DFT results

When Pb2FeNbO6 [Amm2, No. 38] (in the unit cell of Ba2FeNbO6) is calculated with DFT (PBE), the density of states within about 0.2 eV of the Fermi energy is 0.247 states/eV per atom, the spin polarization near the Fermi level is -66.92 % and the maximum spin magnetic moment on a single atom is 3.630 μ_B. When unstrained PbFe0.5Nb0.5O3 (alloy, rhombohedral perovskite, R3) is measured, the ordered moment is 2.55 μB (polycrystal, for Fe, 4.2 K, neutron diffraction).
We ran DFT (PBE) on CSi3 [Pmn2_1, No. 31] (remark: doubtful) and found that its density of states within about 0.2 eV of the Fermi energy is 0.100 states/eV per atom.
We ran DFT (LDA) on SeMoS6 [P4/mmm] (at 4 GPa) (remark: doubtful) and found that its density of states within about 0.2 eV of the Fermi energy is 0.597 states/eV per atom.
We ran DFT (PBEsol) on Zr2FePt3 [R-3m, No. 166] ([0001]–[1-100] shear strain: +5.4%) (remark: doubtful) and found that its density of states within about 0.2 eV of the Fermi energy is 0.990 states/eV per atom, its maximum spin magnetic moment on a single atom is 2.311 μ_B and its E(ε) − E(0) is 10.96 meV atom⁻¹.
When Si2CGe [P3m1, No. 156] (-0.8% equibiaxial strain in (11-20)) is calculated with DFT (PBE), the density of states within about 0.2 eV of the Fermi energy is 0.165 states/eV per atom.
We ran DFT (PBEsol) on WMoN2 [Imm2] (+1% uniaxial strain along [010], other dimensions held) and found that its density of states within about 0.2 eV of the Fermi energy is 0.434 states/eV per atom, its E(ε) − E(0) is 2.440 meV atom⁻¹ and its applied uniaxial stress (σ > 0 for tension) is 7.981 GPa.
We ran DFT (r2SCAN) on a free-standing 2D crystal of iron dibromide (in-plane strain: +2%, biaxial) and found that its density of states within about 0.2 eV of the Fermi energy is 0.960 states/eV per atom, its spin polarization near the Fermi level is -100 %, its maximum spin magnetic moment on a single atom is 3.593 μ_B, its E(ε) − E(0) is 4.905 meV atom⁻¹ and its average in-plane stress (tensile positive) is 0.975 N/m.
When MnFePt6 [P4/mmm, No. 123] is calculated with WC, the density of states within about 0.2 eV of the Fermi energy is 0.841 states/eV per atom, the spin polarization near the Fermi level is 0.53 % and the maximum spin magnetic moment on a single atom is 3.643 μ_B.